First-principles data

When the gas-phase dissociative electron attachment e⁻ + SO(OH)2 → SO2(OH) + H⁻ (parent molecule: sulfurous acid) is calculated with B2GP-PLYP-D3(BJ)//ωB97X-D3(BJ) (remark: not checked against measurements), the thermodynamic threshold energy at 0 K is 3.10 eV.
We ran CCSD(T)//ωB97X-D3(BJ) on the gas-phase dissociative electron attachment e⁻ + GeH2Me → GeH2 + CH3⁻ (remark: not checked against measurements) and found that its thermodynamic threshold energy at 0 K is 2.09 eV.
We ran ωB97M-V//ωB97X-D3(BJ) on the gas-phase dissociative ionization e⁻ + (SiMe2OMe)2O → CH3Si(O)(CH3)OCH3 + SiMe2(OMe)⁺ + 2 e⁻ (parent molecule: 1,3-dimethoxytetramethyldisiloxane) (remark: not checked against measurements) and found that its thermodynamic threshold energy at 0 K is 11.94 eV.
We ran PBE0-D3(BJ)//ωB97X-D3(BJ) on the gas-phase dissociative electron attachment e⁻ + Nb(NtBu)Br3 → NbBr3 + NtBu⁻ (remark: not checked against measurements; the double hybrid and the other functionals disagree) and found that its thermodynamic threshold energy at 0 K is 5.31 eV.
We ran PBE0-D3(BJ)//ωB97X-D3(BJ) on the gas-phase dissociative electron attachment e⁻ + ZrCp(OH) → Zr(OH)⁻ + Cp (remark: not checked against measurements) and found that its thermodynamic threshold energy at 0 K is 4.10 eV.
When the gas-phase dissociative electron attachment e⁻ + GaCl2(NEtMe) → GaCl(NEtMe) + Cl⁻ is calculated with ωB97M-V//ωB97X-D3(BJ) (remark: not checked against measurements), the thermodynamic threshold energy at 0 K is 0.76 eV.
When the gas-phase dissociative electron attachment e⁻ + HiPr-fmd → CH3CHNCHNHCH(CH3)2 + CH3⁻ (parent molecule: N,N'-diisopropylformamidine) is calculated with ωB97M-V//ωB97X-D3(BJ) (remark: not checked against measurements), the thermodynamic threshold energy at 0 K is 3.21 eV.
When the polar dissociation of an isolated TaCl5(CO) molecule to TaCl5⁻ and CO⁺ by electron impact is calculated with B2GP-PLYP-D3(BJ)//ωB97X-D3(BJ) (remark: not checked against measurements), the thermodynamic threshold energy at 0 K is 12.01 eV.
We ran r2SCAN-D4//ωB97X-D3(BJ) on dissociative electron ionisation of an isolated VOF2 molecule giving neutral VF2, O⁺ and 2 outgoing electrons (remark: not checked against measurements) and found that its thermodynamic threshold energy at 0 K is 19.99 eV.
We ran B2GP-PLYP-D3(BJ)//ωB97X-D3(BJ) on the polar dissociation of an isolated Rh(CO)2(NO) molecule to Rh(CO)2⁻ and NO⁺ by electron impact (remark: not checked against measurements) and found that its thermodynamic threshold energy at 0 K is 9.01 eV.
When dissociative ionization of gas-phase TiCl2Br by electron impact to give TiClBr⁺ + Cl + 2e⁻ is calculated with ωB97M-V//ωB97X-D3(BJ) (remark: not checked against measurements), the thermodynamic threshold energy at 0 K is 12.47 eV.
We ran ωB97M-V//ωB97X-D3(BJ) on the gas-phase dissociative electron attachment e⁻ + InCl(OiPr) → InCl + OiPr⁻ (remark: not checked against measurements) and found that its thermodynamic threshold energy at 0 K is -0.61 eV.